According to r2SCAN, the (001) surface of V7Ru5Pd4 [P4mm] has a surface energy per unit area of 1.61 J/m2.

At the r2SCAN+rVV10 level, a (010)-oriented antimony(III) fluoride surface [Ama2] shows a surface energy per unit area of 0.28 J/m2.